First-principles data

compound, symmetry, method, formation energy [eV per atom], measured
tetragonal MnO₆Ta₂, "P4₂/mnm, #136", DFT-PBE, -2.53, -
monoclinic Na₆O₇Si₂, "C2, #5", DFT (r2SCAN), -2.31, Na6O7Si2 (phase not stated): formation enthalpy -3632 kJ/mol (298 K)
trigonal Cs₂F₆Zr, "P-3m1, #164", PBE0, -3.58, -
orthorhombic Li₂MnSeTe, "I2₁2₁2₁, #24", DFT (r2SCAN), -1.06, -